DFT results

Q: What does RPBE//r²SCAN+rVV10 give for the etch step (*Si)2(*SiBr)SiBr + Br(g) → (*Si)(*SiBr)SiBr2 + *Si• (Br• breaking the Si-Si back bond) on Si(100)-(2×1), with one Br on each dimer atom (1.18 nm² cell) (remark: not checked against measurements; without the halogen atom's spin-orbit coupling)?
A: The adsorption energy of the reactant in the initial state, negative when bound is -0.12 eV.

Task: estimate the RPBE//r²SCAN+rVV10 result for the etch step (*O)2SnF2 + HCl(g) → (*O)SnClF2 + *OH (HCl breaking the Sn-O back bond; once the site has reacted with 1 HF; Sn in place of the reacting Si atom; the site also has a dative bond to *OH) on α-cristobalite SiO2 cut along the (101) plane and hydroxylated to 4.9 Q³ Si–OH groups per nm² (simulation cell of 1.63 nm²) (remark: not checked against measurements; a lower adsorbed state, with the proton already passed, may exist).
Answer: energy of adsorption before reaction (negative = favourable) -0.08 eV